DFT results

* MoHf3N3 in R3m, rhombohedral, at 3 GPa: v2-sregTM computed bandgap energy 0.00 eV
* NiMn2Cr in Fm-3m, cubic: LDA (VWN) (remark: doubtful) magnetic moment 1.09 μB per atom
* Rb2TeCl4Br2 in I4/mmm, tetragonal, on the lattice of Cs2TeCl4Br2: HSE06 hybrid DFT computed lowest direct band-gap energy E_dir 3.378 eV, hole effective mass m_h* harmonically averaged over directions 1.518 m₀
* SnSe in P4/nmm, tetragonal: r²SCAN+rVV10 mass density 5.888 g cm⁻³, nearest-neighbor distance averaged over all atoms 2.852 angstrom, lattice constant a 5.091 angstrom, unit-cell edge length c 4.302 angstrom, Se-site bond length averaged over the 4 nearest neighbours 2.852 angstrom [measured: SnSe (Pnma): density = 6.179 g/cm³]